DFT results

Calculations on Y3Co2Ni in No. 123 with HISS yield a magnetic moment per atom of 0.21 Bohr magnetons per atom.
Calculations on VSe (vanadium(II) selenide) in No. 194 (+2% uniaxial strain along [0001]) with BLYP (remark: not the ground state) yield a magnetic moment per atom of 1.48 Bohr magnetons per atom.